Computed values

Zn at the Σ3 (111)[1-10] symmetric tilt grain boundary (coherent twin) in fcc Ir, 1.3 solute atoms per nm²
functional: DFT (r2SCAN)
remark: this method missed its lab check
ΔE$_{seg}$ of the lowest-energy segregation site vs. the most stable bulk Ir site (negative = favourable): -0.20 eV